SrLaCu2Sb2 (space group P-3m1), Ca substituting for La, 1 in 4
functional: hybrid DFT (HSE06)
density of states within about 0.4 eV of the Fermi energy: 0.306 states/eV per atom

Cu7NiZn4 (space group P-1, triclinic), neutral Va_Zn (site 2 of 2), supercell size: 24 atoms
functional: DFT (PBEsol)
density of states within about 0.4 eV of the Fermi energy: 0.359 states/eV per atom

CuMg3Y2 (space group R-3m, rhombohedral), Ag_Cu, 1 out of 4
functional: hybrid DFT (HSE06)
density of states within about 0.4 eV of the Fermi energy: 0.666 states/eV per atom

Al2Ni6Y3 (space group Im-3m, cubic), Sn_Al, 1 out of 8
functional: HSEsol
density of states within about 0.4 eV of the Fermi energy: 0.415 states/eV per atom